ZnInNO (space group Pmc21), (010) surface, 11.6 Å film; DFT-r2SCAN; ionization potential: 5.6 eV
Sr2RhZn (space group R3m), (11-20) surface, 4.3 Å film; DFT-PBEsol (remark: doubtful); density of states within about 0.2 eV of the Fermi level: 0.728 states/eV per atom